compound & space group & functional & V/N [Å^3/atom] \\
\hline
Y$_4$N$_3$Br & No. 156 & r2SCAN+rVV10 & 16.9 \\